At the HSE06 on r2SCAN geometries level, a Ga atom (bonded to 4 O at 1.81 to 1.89 Å) in low-density amorphous structure of InGaZnO₄ at 5.53 grams per cubic centimetre (defect-free, quenched sample 7) (remark: such values missed their lab check; a learned potential made the glass) shows a quadrupole interaction constant C_Q of the ⁷¹Ga nucleus of -14.4 MHz.